First-principles data

| Crystal | Symmetry | Case | Method | Result |
|---|---|---|---|---|
| indium monobismuthide(001) surface | P4/nmm | film thickness 15.0 Å | PBE | mean distance to the nearest neighbour 3.121 Å; distance between the film's outermost nuclei 13.76 Å; shortest distance between two atoms 3.079 Å |
| InGa2Sb2As | P3m1 | (11-20) surface, 6.5 Å film | PBEsol | mean distance to the nearest neighbour 2.596 Å; distance between the film's outermost nuclei 5.233 Å; shortest distance between two atoms 2.465 Å |
| costibite CoSbS | Pmn21 | (100) surface, 9.1 Å film | PBE | mean distance to the nearest neighbour 2.266 Å; distance between the film's outermost nuclei 7.354 Å; shortest distance between two atoms 2.100 Å |
| ZrTiSe₄ | P2/m | ultrathin sheet, 3-layer-thick film | PBE+D3(BJ) | mean distance to the nearest neighbour 2.587 Å; height between the outermost atoms 15.18 Å; mean spacing of the layers 5.977 Å |
| CuBiS₂(100) surface | Pnma | film thickness 6.2 Å | PBEsol | mean distance to the nearest neighbour 2.359 Å; distance between the film's outermost nuclei 3.796 Å; shortest distance between two atoms 2.271 Å |
| Al₅GaAs₆(101̄0) surface | P31m | film thickness 18.2 Å | PBE | mean distance to the nearest neighbour 2.462 Å; distance between the film's outermost nuclei 16.59 Å; shortest distance between two atoms 2.417 Å |
| BeNi3Al2 | - | (010) film, about 12 Å thick ({110} on the underlying cubic axes), with In for the outermost Al | PBE | mean distance to the nearest neighbour 2.366 Å; height between the outermost atoms 11.09 Å; distance from a replaced site to the nearest atom of the rest of the film 2.598 Å |
| InAl₂As₃(100) surface | I4̄m2 | film thickness 4.1 Å | LDA | mean distance to the nearest neighbour 2.421 Å; distance between the film's outermost nuclei 2.785 Å; shortest distance between two atoms 2.377 Å |
| As₄Se₃S₃ | - | ultrathin sheet | PBE | mean distance to the nearest neighbour 2.333 Å; height between the outermost atoms 2.763 Å; lattice constant a 4.535 Å; lattice constant b 11.72 Å; mean distance from Se to its 2 nearest neighbours 2.443 Å; mean distance from S to its 2 nearest neighbours 2.298 Å |
| lead(II) selenite(001) surface | P2₁/m | film thickness 6.4 Å | PBE | mean distance to the nearest neighbour 1.877 Å; distance between the film's outermost nuclei 4.652 Å; shortest distance between two atoms 1.676 Å |
| HfSiO4 | I41/amd | (110) surface, 9.3 Å film | PBEsol | mean distance to the nearest neighbour 1.726 Å; distance between the film's outermost nuclei 8.892 Å; shortest distance between two atoms 1.632 Å |
| Cd3Zn2S5 | Cm | (010) surface, 5.9 Å film | PBEsol | mean distance to the nearest neighbour 2.358 Å; distance between the film's outermost nuclei 4.435 Å; shortest distance between two atoms 2.247 Å |
| rock-salt CsCl | Fm-3m | (001) surface, 6.9 Å film | PBEsol | mean distance to the nearest neighbour 3.369 Å; distance between the film's outermost nuclei 3.413 Å; shortest distance between two atoms 3.369 Å |
| aluminium arsenide | - | (001) slab, thickness of about 8 Å, with substitution of the outermost Al by In | PBEsol | mean distance to the nearest neighbour 2.628 Å; height between the outermost atoms 5.531 Å; distance from a replaced site to the nearest atom of the rest of the film 2.628 Å |
| LiNbS3 | R-3 | (11-20) surface, 6.1 Å film | PBEsol | mean distance to the nearest neighbour 2.328 Å; distance between the film's outermost nuclei 5.982 Å; shortest distance between two atoms 2.195 Å |
| 4H-zinc monosulfide(112̄0) surface | P6₃mc | film thickness 9.6 Å | PBE | mean distance to the nearest neighbour 2.307 Å; distance between the film's outermost nuclei 7.984 Å; shortest distance between two atoms 2.261 Å |
| GdAgS₂(112̄0) surface | R3m | film thickness 4.4 Å | PBE | mean distance to the nearest neighbour 2.495 Å; distance between the film's outermost nuclei 2.868 Å; shortest distance between two atoms 2.421 Å |
| MgW(100) surface | Cmmm | film thickness 10.1 Å | PBE | mean distance to the nearest neighbour 2.692 Å; distance between the film's outermost nuclei 8.816 Å; shortest distance between two atoms 2.579 Å |
| hafnium germanate(100) surface | I4̄m2 | film thickness 3.8 Å | PBEsol | mean distance to the nearest neighbour 1.864 Å; distance between the film's outermost nuclei 3.053 Å; shortest distance between two atoms 1.804 Å |
| Al₄P₃Sb(112̄0) surface | R3m | film thickness 8.0 Å | PBEsol | mean distance to the nearest neighbour 2.377 Å; distance between the film's outermost nuclei 7.341 Å; shortest distance between two atoms 2.322 Å |
| B2 ScAg(110) surface | Pm3̄m | film thickness 12.0 Å | PBEsol | mean distance to the nearest neighbour 2.860 Å; distance between the film's outermost nuclei 9.575 Å; shortest distance between two atoms 2.800 Å |
| MoGeSi(110) surface | I4mm | film thickness 7.0 Å | PBE | mean distance to the nearest neighbour 2.580 Å; distance between the film's outermost nuclei 4.921 Å; shortest distance between two atoms 2.524 Å |
| Ge₂SbAlSe₅ | P3m1 | ultrathin sheet, number of layers: 1 | rev-vdW-DF2 | mean distance to the nearest neighbour 2.729 Å; height between the outermost atoms 13.07 Å; lattice constant a 3.904 Å |
| FeAlF₅(100) surface | Immm | film thickness 7.2 Å | PBEsol | mean distance to the nearest neighbour 1.812 Å; distance between the film's outermost nuclei 5.768 Å; shortest distance between two atoms 1.717 Å |